Calculated properties

formula  symmetry  functional  remark  maximum zone-center phonon frequency (no LO-TO splitting) [cm⁻¹]
AuCo$_{4}$Al$_{5}$  Cm  EAM (force field)  doubtful: it relaxed to a cell whose proportions differ from the given one's by over 8%; without LO-TO splitting  332